Computed values

formula; space group; method; result
Ni2GeO4; Fd-3m; r²SCAN+U+rVV10; "calculated lowest direct bandgap 2.81 eV; bandgap calculated with spin–orbit coupling (SOC) 2.81 eV"
Ca7Sc2O10; Cmcm; HSE06; calculated lowest direct bandgap 5.15 eV
LuBi3O6; R-3; HSE06; "calculated lowest direct bandgap 3.68 eV; bandgap calculated with spin–orbit coupling (SOC) 3.37 eV; crystallographic density Dx 8.68 g/cm³; energy relative to the most stable decomposition products 66 meV atom⁻¹"
U3V2O23Se3; C2; HSE06; "calculated lowest direct bandgap 3.65 eV; bandgap calculated with spin–orbit coupling (SOC) 3.60 eV"